Calculated properties

Crystal	Symmetry	Case	Functional	Remark	Result
bare Ag(111) substrate	-	ordered monolayer of the phosphonic acid C12H24F3O3P (R-PO(OH)2 → RPO3H* + ½ H2, R = 12,12,12-trifluorododecyl), 3.47 molecules per nm², 1 per cell	r²SCAN+rVV10 on rev-vdW-DF2 geometries	this kind of calculation missed its lab check; such changes were mostly too negative	overlayer-induced change in work function ΔW 0.72 eV
COOH on the (321) surface of molybdenum precovered with 9.0 CO species per nm²	-	1.11 nm² cell	rev-vdW-DF2	the layer rearranges into a higher form than its reference, and a lower one may exist; the layer has a lower arrangement that the search missed; the search may have missed a lower arrangement of the layer	q_Bader(ads) -0.58 e; work function change upon adsorption, ΔΦ 0.06 eV; wavenumber of the stiffest harmonic adsorbate mode 3168 cm⁻¹
SiH2I2 adsorbed on bare bixbyite In2O3(111)	-	coverage 0.56 per nm², reacted: split into SiH2I (on O) and I (on In), 1 I-Si bond opened	rev-vdW-DF2//r²SCAN+rVV10	not checked against measurements; other products may be lower	reactive chemisorption energy, gas-phase reference (negative = exothermic) -3.32 eV
amorphous In-Ga oxide (In:Ga = 1:1)	-	In atom (bonded to 6 O; 2.48 Å from the defect) at an O vacancy (charge +2; the missing O was bonded to 3 In and 1 Ga; nearest metals In at 2.0 Å, In at 2.1 Å, Ga at 2.3 Å, In at 2.5 Å and Ga at 3.3 Å)	r2SCAN	not checked against measurements; a learned potential made the glass; without the cell's charged background, about 0.2 eV higher per unit of positive charge; with the core hole its sign may differ	initial-state chemical shift of the In 1s binding energy from its mean in the defect-free film 0.00 eV; initial-state In 1s core-level binding energy shift relative to the same atom in the defect-free structure 0.53 eV
alpha-germanium selenide	-	Pd_{i} defect	DD-RSH-CAM	a lower state may be missing; a charge may not be stable; this method missed its lab check on levels	zero-phonon line for electron capture in charge state +1 0.91 eV
amorphous InGaZnO4	-	In atom (neighbours O at 2.04, 2.07, 2.12, 2.14 and 2.20 Å; nearest metal Ga at 3.15 Å; 3.76 Å from the defect) at an O vacancy holding one H (charge 0; as H on metal; the missing O was bonded to 1 In, 2 Ga and 1 Zn; nearest metals Ga at 1.8 Å, Zn at 2.1 Å, In at 2.3 Å, Ga at 2.4 Å and In at 3.3 Å)	r2SCAN	not checked against measurements; a learned potential made the glass; it may ionize in a larger cell; this method's Ga and In couplings were 30 to 70% too small in two measured radicals; the isotropic part lacks core polarization; this form is never the stable one in HSE06	isotropic hyperfine constant A_iso of ¹¹⁵In 120 MHz; weakest principal hyperfine coupling to the indium-115 nucleus 117 MHz; middle eigenvalue of the In-115 hyperfine matrix (ordered by magnitude) 118 MHz; ¹¹⁵In HFCC (largest-magnitude principal component) 125 MHz
reaction H3PO4 + Zr(OH)3(OZrF(OH)2) → ZrF(OH)2(OP(O)(OH)2) + Zr(OH)4 in aqueous solution	-	undissociated molecules at 1 mol/L in pure water, no explicit solvent	DLPNO-CCSD(T)/CBS//B3LYP-D4 plus ωB97M-V/SMD solvation	checked against only a few measurements	free-energy change ΔG from reactants to products at 25 °C -6.8 kJ mol⁻¹
rutile tin dioxide	P42/mnm	Os_{Sn} defect, net spin 3 μB at charge +1 and 2 μB at charge 0	HSE06	-	offset ΔQ of the potential energy curve minima for charge states +1 and 0 1.46 amu^½ Å; largest single-atom relaxation between charge states +1 and 0 0.06 Å
PbZrO3	Pbam	B on Zr's site	r2SCAN	-	dNN(B–O) at q = +1 1.39 Å; displacement of B from the lattice site in charge state +1 1.17 Å; dNN(B–O) at q = -1 1.39 Å; displacement of B from the lattice site in charge state -1 1.15 Å; dNN(B–O) at q = -5 1.37 Å; displacement of B from the lattice site in charge state -5 1.32 Å
reaction cyclo[C(CH3)(NCH3)N(CH3)SiH]* → SiHC(CH3)(NCH3)2* on Ni/Si-terminated NiSi(010) (axes b < a < c)	-	-	r²SCAN+rVV10//rev-vdW-DF2	the same calculation in rev-vdW-DF2 missed its lab check	forward barrier Ea,fwd, referenced to the adsorbed reactant 0.30 eV
quartz (silica)	P3221	V_{O}-C_{Si} pair, net spin 1 μB at charge -1 and 0 μB at charge -2	HISS	it has rearranged away from the named sites; this method missed its lab check	(1-/2-) charge transition level above the VBM 8.38 eV; (1-/2-) charge transition level below the CBM 0.59 eV
bilayer of SnSSe (S-Sn-Se from the bottom) midway between AbC AcB and AbC BaC stacking	-	sites lettered from the bottom, anions in capitals	LDA	not checked against measurements	energy referenced to the AbC AcB stacking order 18.83 meV per unit cell; d_int (distance between the layers' facing atomic planes) 2.929 Å; Δφ (electrostatic potential in vacuum, above minus below) 488.2 mV
an O vacancy with added 2 H near the interface of amorphous HfO2 on amorphous InGa3Zn2O8	-	0.7 Å into the amorphous InGa3Zn2O8 from interface 1	HSE06	one site in one model; a nearby site is lower; a lower state of another sort isn't counted; a lower structure may be missing; the passivant doesn't stay bonded at the defect; includes a wider rearrangement of the stack; not checked against measurements	energy change on passivation, atoms exchanged with H2 molecules, Fermi level at midgap of amorphous InGa3Zn2O8 (negative if exothermic) -3.98 eV
CH2C* on Al-terminated D0₂₃ (tI16) ZrAl3(110)	-	-	RPBE//rev-vdW-DF2	the same calculation in rev-vdW-DF2 missed its lab check	E_form using CH4 gas and H2 gas as references 2.92 eV
adsorbate-free Al(111)	-	band of the bend of CH bonded to two C (the 6th highest in wavenumber of 6 such; 2 modes per cell) at the reacting site after the step RuCp2 → Ru(C5H5)* + C5H5*, 1.1 nm² cell	r²SCAN+rVV10	such values missed their lab check in r2SCAN+rVV10; the product may have lower forms	intensity-weighted band center in the harmonic approximation 766 cm⁻¹; ω_harm (D in place of H) 570 cm⁻¹
elementary step (CH3)3CNH2* → CH3C(CH2)(CH3)NH2* + H* on CH2CHCH2-covered Rh(111) with 3.0 preadsorbed CH2CHCH2 per nm²	-	1.01 nm² cell	r²SCAN+rVV10//rev-vdW-DF2	the same calculation in rev-vdW-DF2 missed its lab check on clean surfaces' barriers; the slab's lower magnetic state isn't used	ΔEa,app (covered − clean), with gas-phase reference states 0.98 eV
PH3 adsorbed on bare tetragonal W2N(001), of the β-Mo2N type	-	coverage 0.68 per nm², intact	vdW-DF2	the same calculation in r2SCAN+rVV10 missed its lab check; the surface is metastable, as it has a lower form; at best metastable, as a reacted form is lower in r2SCAN+rVV10	adsorption energy, negative when adsorption is favourable -1.16 eV
oxygen vacancy in amorphous In–Sn–O (In:Sn = 9:1)	-	mean over sites	r2SCAN	a learned potential made the glass; not checked against measurements	lowest vacancy hopping barrier for a single hop in the +2 charge state 0.59 eV
a-SiO2 (1 OH per 6 Si, Si36O75H6 supercell)	-	reaction Si-OH + HBr → Si-Br + H2O of one molecule with one Si-OH bond, at one 1.61 Å bond picked as typical, with the attacked Si bonded to 4 O, and the leaving O to 1 H and 1 Si at an angle of 121° to the bond	rev-vdW-DF2 on r²SCAN+rVV10 geometries	the same calculation in r2SCAN+rVV10 missed its lab check on reaction energies; the glass is a bond-switching model; includes a lasting rearrangement of the glass	ΔEr (free gas + empty glass → reacted glass + free gaseous byproduct, < 0 if favorable) 0.65 eV
4H-silicon carbide	-	O_{i}-Mg_{Si} pair, 4H polytype, charge +1, Cs symmetry	HSE06 at r²SCAN's lattice	-	length of the defect's O-C bond 1.302 Å
amorphous In-Ga-Zn oxide (In:Ga:Zn = 1:3:2)	-	metal with a share of the trapped electrons at interstitial H (charge -1; with two electrons trapped on metals)	HSE06 on r²SCAN geometries	such values missed their lab check; a learned potential made the glass; some sites include a lasting rearrangement of the glass; most sites are probably less stable than at charge +1	average magnitude of C_Q(⁶⁷Zn) over 6 such Zn sites 23.2 MHz; smallest magnitude of C_Q = e²qQ/h for ⁶⁷Zn among 6 sites where the species is Zn 16.4 MHz; highest absolute value of C_Q(⁶⁷Zn) across 6 Zn-occupied sites 35.9 MHz; ⁶⁷Zn NQCC (C_Q) magnitude scatter (1σ, N = 6 Zn sites) 7.2 MHz; average absolute value of e²qQ/h (C_Q) for ⁷¹Ga at 20 such sites occupied by gallium 23.8 MHz; ⁷¹Ga QCC magnitude (C_Q), min. of 20 sites where the metal is Ga 12.4 MHz
aqueous cleavage of the Ge-Si bond of GeH2-Si on an edge of a ten-atom cage cut from silicon and capped with H, as on a (100) face, with Si elsewhere (a cluster model of SiGe) by water	-	3 further explicit waters, in pure water, direct path with no adduct	ωB97M-V/C-PCM//B3LYP-D4	this method missed its lab check; no saddle was found, so a constrained structure stands in for it	G_rel of the first TS (Ge-O forming, Ge-Si breaking) at 25 °C, referenced to the free reactants 189.8 kJ mol⁻¹
cubic InAl3As4	P-43m	Mo_{i} defect, an ordered alloy	r²SCAN with HSE06 band edges	a lower state may be missing; less sure for a partly filled d or f shell	(2+/1+) charge transition level above the VBM 0.50 eV; (2+/1+) charge transition level below the CBM 1.65 eV; (1+/0) charge transition level above the VBM 1.06 eV; (1+/0) charge transition level below the CBM 1.09 eV
reaction AlCl3* → AlCl2* + Cl* on Al-terminated γ-TiAl(110) precovered with 4.4 N(CH3)2 per nm²	-	1.37 nm² cell	harmonic transition-state theory on optB88-vdW//rev-vdW-DF2	the same calculation in rev-vdW-DF2 missed its lab check on clean surfaces' barriers; the surface itself rearranges; the layer rearranges into a higher form than its reference, and a lower one may exist; the saddle has no imaginary mode on a rigid slab; may be too fast, as any rise to the separated fragments isn't counted	decadic logarithm of the forward rate coefficient in s⁻¹ at 200 °C 7.5; decadic logarithm of the forward rate coefficient in s⁻¹ at 300 °C 8.3; decadic logarithm of the forward rate coefficient in s⁻¹ at 400 °C 8.9
aqueous species Si(CH2Cl)(CH3)2–OSiH3	-	before any attack on the bond shown by the dash	B3LYP-D4/C-PCM	-	Si–O_LG distance (LG: leaving group) 1.657 Å
bare Ge(100), with buckled dimers (p(2×2))	-	band of the rock of CH3 bonded to N (mixed with the antisymmetric N-C stretch of CH3 bonded to N; the 3rd highest in wavenumber of 3 such; 7 modes per cell) at the reacting site after the step Hf(NMe2)4 → Hf(NMe2)3* + NMe2*, 1.3 nm² cell	rev-vdW-DF2	the product may have lower forms	intensity-weighted band center in the harmonic approximation 1045 cm⁻¹
oxygen vacancy in amorphous In–Ge–O (In:Ge = 5:1)	-	mean over 5 sites with 2 In + 1 Ge around the O site	HSE06	a learned potential made the glass; not checked against measurements	lowest vacancy hopping barrier for a single hop in the +2 charge state 0.69 eV
adsorbate-free W(110)	-	O atom (bonded to N, and to W of the surface) of intact adsorbed N2O, coverage 0.88 per nm²	r²SCAN ΔSCF on r²SCAN+rVV10 geometries	not checked against measurements; at best metastable, as a reacted form is lower	ΔBE(O 1s) vs. O bonded to N in N2O(g) (adsorbate-free surface work function Φ added) -6.27 eV; O 1s BE shift, initial-state part (adsorbate-free surface WF added, reference: O bonded to N in gas-phase N2O) -1.10 eV; O 1s BE shift due to final-state effects, referenced to O bound to N in N2O vapor (WF of the adsorbate-free surface added to the BE) -5.17 eV
tetragonal TiTaN2	I41/amd	Re_{i} migration, an ordered alloy	optB86b-vdW on r²SCAN geometries	not checked against measurements	migration energy along [100] 1.24 eV; migration barrier in all three dimensions 1.33 eV; solution energy at the highest saddle point, relative to bulk Re 10.34 eV
In_As near the HfO2/In-terminated InAs(001) interface	-	8.2 Å into the InAs from interface 1, the upper cation-terminated (001) face of InAs against HfO2, at a site bonded to 4 In	r2SCAN	one site in one model; one charge is only metastable; the same calculation in HSE06 missed its lab check	energy of the +1/0 transition level relative to the valence-band edge of InAs 0.07 eV; energy of the 0/-1 transition level relative to the valence-band edge of InAs 0.37 eV; energy of the -1/-2 transition level relative to the valence-band edge of InAs 0.70 eV
amorphous SiO_x (x = 1.75) in a supercell of composition Si40O70	-	one NH3 molecule, at one cell's bottleneck, in a ring of 7 Si and 6 O atoms, centred 2.39 Å from the nearest atom of the undisturbed glass, closest contact H to O 2.02 Å, at the transition state	r²SCAN+rVV10	the glass is a bond-switching model	atoms-in-molecules (AIM) net molecular charge 0.01 e; maximum intramolecular bond length d_max 1.021 Å; maximum atomic displacement of the glass 0.32 Å; strain energy E_strain of the host glass 0.37 eV
BAs (F-43m) at 3.12% Ge occupancy of the B site (1.1×10²¹ Ge atoms per cm³)	-	periodic array of neutral dopants, at the undoped r2SCAN lattice, no spin-orbit coupling	r2SCAN	the same calculation in HSE06 missed its lab check	optical mass m_opt of the unperturbed host bands filled to the same electron concentration 0.373 m₀; unscreened ħω_p (undoped host, rigid bands, same electron concentration) 2.06 eV